{"formula": "magnesium vanadium hafnium oxide MgV2HfO6", "sg": "R3, #146", "case": "antimony substitutional on hafnium (Sb_{Hf}), substituted fraction x = 1/4", "xc": "r2SCAN+D3(BJ)", "total spin magnetic moment of the cell [μB]": 17, "maximum site-projected spin moment [μB]": 2.026}
{"formula": "hafnium titanium oxide HfTi2O6", "sg": "P1, #1", "case": "neutral vacant oxygen site (VO) (site 3 of 6), 36-atom simulation cell", "xc": "TASK", "total spin magnetic moment of the cell [μB]": 2, "maximum site-projected spin moment [μB]": 0.774}